{"formula": "amorphous InGaZnO4 of low density (5.24 g/cm³)", "case": "O atom (neighbours Zn at 1.90 Å (which has 4 O), In at 2.03 Å (5 O), In at 2.12 Å (3 O); 3.9 Å from the defect) at an O vacancy holding one H (charge 0; as H on metal; the missing O was bonded to 2 Ga and 1 Zn; nearest metals Ga at 1.8 Å, Ga at 1.8 Å, In at 3.0 Å, Zn at 3.1 Å and Zn at 4.0 Å)", "xc": "LAK on r2SCAN geometries", "remark": "a learned potential made the glass; this form is never the stable one in HSE06", "atomic s spin population ρs in the PAW sphere [electrons]": 0.006, "p-electron spin moment of the atom within its PAW sphere [electrons]": 0.056}
{"formula": "non-crystalline Ga2O3", "case": "Ga atom (neighbours O at 1.83, 1.88, 1.89 and 1.89 Å; H at 2.19 Å; nearest metal Ga at 2.82 Å; 2.07 Å from the defect) at an O vacancy holding one H (charge 0; as H on metal; the missing O was bonded to 3 Ga; nearest metals Ga at 1.9 Å, Ga at 2.1 Å, Ga at 2.1 Å, Ga at 3.1 Å and Ga at 3.6 Å)", "xc": "HSE06 on r2SCAN geometries", "remark": "a learned potential made the glass; this form is never the stable one in HSE06", "atomic s spin population ρs in the PAW sphere [electrons]": 0.014, "p-electron spin moment of the atom within its PAW sphere [electrons]": 0.009, "d contribution to the atomic spin moment inside the PAW sphere [electrons]": 0.001}
{"formula": "a-InGaZnO (In:Ga:Zn = 1:3:6)", "case": "Zn atom (neighbours O at 1.90, 2.02 and 2.27 Å; H at 1.62 Å; nearest metal Ga at 2.82 Å; 1.62 Å from the defect) at an O vacancy with one H 2.4 Å away (charge 0; as H on metal; the missing O was bonded to 1 Ga and 2 Zn; the metals nearest to the vacant site are Zn at 1.6 Å, Ga at 1.8 Å, Ga at 2.7 Å, Zn at 2.9 Å and Zn at 3.4 Å)", "xc": "HSE06 on r2SCAN geometries", "remark": "a learned potential made the glass; this form is never the stable one in HSE06", "atomic s spin population ρs in the PAW sphere [electrons]": 0.004, "p-electron spin moment of the atom within its PAW sphere [electrons]": 0.003, "d contribution to the atomic spin moment inside the PAW sphere [electrons]": 0.002}
{"formula": "a-InGaO (In:Ga = 1:5)", "case": "Ga atom (neighbours O at 1.82, 1.87, 1.88 and 1.89 Å; nearest metal Ga at 2.89 Å; 6.57 Å from the defect) at an O vacancy holding one H (charge 0; as H on metal; the missing O was bonded to 1 In and 2 Ga; nearest metals Ga at 1.8 Å, Ga at 2.2 Å, In at 2.2 Å, Ga at 2.9 Å and Ga at 3.3 Å)", "xc": "HSE06 on r2SCAN geometries", "remark": "a learned potential made the glass; it may ionize in a larger cell; this form is never the stable one in HSE06", "atomic s spin population ρs in the PAW sphere [electrons]": 0.006, "p-electron spin moment of the atom within its PAW sphere [electrons]": 0.004, "d contribution to the atomic spin moment inside the PAW sphere [electrons]": 0.001}
{"formula": "amorphous Ga-Zn oxide (Ga:Zn = 5:1)", "case": "O atom (neighbours Ga at 1.84 Å (which has 3 O), Ga at 1.86 Å (4 O), Zn at 2.04 Å (5 O); 3.13 Å from the defect) at an O vacancy holding one H (charge 0; as H on metal; the missing O was bonded to 3 Ga; nearest metals Ga at 1.5 Å, Ga at 2.9 Å, Ga at 3.1 Å, Ga at 3.2 Å and Ga at 3.3 Å)", "xc": "r²SCAN", "remark": "a learned potential made the glass; this form is never the stable one in HSE06", "atomic s spin population ρs in the PAW sphere [electrons]": 0.006, "p-electron spin moment of the atom within its PAW sphere [electrons]": 0.068}
{"formula": "amorphous In-Ga-Zn oxide (In:Ga:Zn = 1:1:2)", "case": "O atom (neighbours Ga at 1.82 Å (which has 3 O), Zn at 1.90 Å (4 O), Zn at 1.98 Å (5 O); 5.04 Å from the defect) at an O vacancy (charge +1; the missing O was bonded to 2 Ga and 1 Zn; nearest metals Ga at 1.9 Å, Zn at 2.3 Å, Ga at 2.4 Å, Zn at 3.1 Å and Ga at 3.5 Å)", "xc": "HSE06 on r2SCAN geometries", "remark": "a learned potential made the glass; this form is never the stable one in HSE06", "atomic s spin population ρs in the PAW sphere [electrons]": 0.006, "p-electron spin moment of the atom within its PAW sphere [electrons]": 0.049}
{"formula": "a-InGaZnO (In:Ga:Zn = 3:1:1)", "case": "In atom (neighbours O at 2.11, 2.16, 2.17, 2.17, 2.22 and 2.35 Å; nearest metal Zn at 2.95 Å; 3.39 Å from the defect) at an O vacancy with one H 2.4 Å away (charge 0; as H on metal; the missing O was bonded to 3 In and 1 Ga; the metals nearest to the vacant site are Ga at 1.6 Å, In at 2.3 Å, In at 2.5 Å, In at 3.6 Å and Ga at 3.8 Å)", "xc": "r²SCAN", "remark": "a learned potential made the glass; it may ionize in a larger cell; this form is never the stable one in HSE06", "atomic s spin population ρs in the PAW sphere [electrons]": 0.004, "p-electron spin moment of the atom within its PAW sphere [electrons]": 0.004, "d contribution to the atomic spin moment inside the PAW sphere [electrons]": 0.002}
{"formula": "a-InGaZnO (In:Ga:Zn = 3:2:1)", "case": "In atom (neighbours O at 2.07, 2.12, 2.17 and 2.22 Å; H at 1.94 Å; nearest metal In at 3.25 Å; 1.94 Å from the defect) at an O vacancy holding one H (charge 0; as H on metal; the missing O was bonded to 2 In, 1 Ga and 1 Zn; nearest metals Zn at 1.9 Å, Ga at 2.0 Å, In at 2.5 Å, In at 3.0 Å and In at 3.6 Å)", "xc": "r²SCAN", "remark": "a learned potential made the glass; it may ionize in a larger cell; this form is never the stable one in HSE06", "atomic s spin population ρs in the PAW sphere [electrons]": 0.016, "p-electron spin moment of the atom within its PAW sphere [electrons]": 0.015, "d contribution to the atomic spin moment inside the PAW sphere [electrons]": 0.004}
{"formula": "amorphous In-Ga-Zn oxide (In:Ga:Zn = 4:1:1)", "case": "H atom (neighbours In at 1.86 Å (which has 5 O), In at 1.90 Å (5 O); nearest O at 2.35 and 2.46 Å) at an O vacancy with one H 4.0 Å away (charge 0; as H on metal; the missing O was bonded to 3 In and 1 Ga; the metals nearest to the vacant site are In at 1.8 Å, In at 1.9 Å, In at 2.5 Å, In at 3.3 Å and In at 3.4 Å)", "xc": "HSE06 on r2SCAN geometries", "remark": "a learned potential made the glass; it may ionize in a larger cell; this form is never the stable one in HSE06", "atomic s spin population ρs in the PAW sphere [electrons]": 0.004}
{"formula": "a-InGaZnO (In:Ga:Zn = 1:2:1)", "case": "O atom (neighbours Ga at 1.92 Å (which has 4 O), In at 2.23 Å (4 O), In at 2.23 Å (6 O); 3.18 Å from the defect) at an O vacancy with one H 3.8 Å away (charge 0; as H on metal; the missing O was bonded to 1 In and 2 Ga; the metals nearest to the vacant site are In at 1.5 Å, Ga at 1.8 Å, Zn at 2.3 Å, Ga at 2.8 Å and Zn at 3.7 Å)", "xc": "LAK on r2SCAN geometries", "remark": "a learned potential made the glass; this form is never the stable one in HSE06", "atomic s spin population ρs in the PAW sphere [electrons]": 0.005, "p-electron spin moment of the atom within its PAW sphere [electrons]": 0.086}
{"formula": "amorphous Ga-Zn oxide (Ga:Zn = 1:2)", "case": "O atom (neighbours Ga at 1.83 Å (which has 3 O), Ga at 1.88 Å (5 O), Zn at 2.01 Å (4 O); 2.88 Å from the defect) at an O vacancy holding one H (charge 0; as H on metal; the missing O was bonded to 3 Ga; nearest metals Ga at 1.7 Å, Ga at 1.9 Å, Ga at 2.3 Å, Zn at 3.4 Å and Zn at 3.7 Å)", "xc": "HSE06 on r2SCAN geometries", "remark": "a learned potential made the glass; it may ionize in a larger cell; this form is never the stable one in HSE06", "atomic s spin population ρs in the PAW sphere [electrons]": 0.011, "p-electron spin moment of the atom within its PAW sphere [electrons]": 0.035}
{"formula": "a-InGaZnO (In:Ga:Zn = 2:1:2)", "case": "H atom (neighbours In at 1.79 Å (which has 5 O), In at 1.98 Å (5 O); nearest O at 2.47 and 2.52 Å) at an O vacancy with one H 3.8 Å away (charge 0; as H on metal; the missing O was bonded to 2 In and 1 Zn; the metals nearest to the vacant site are Zn at 1.6 Å, Ga at 1.8 Å, Zn at 2.2 Å, Zn at 3.1 Å and In at 3.1 Å)", "xc": "r²SCAN", "remark": "a learned potential made the glass; this form is never the stable one in HSE06", "atomic s spin population ρs in the PAW sphere [electrons]": 0.003}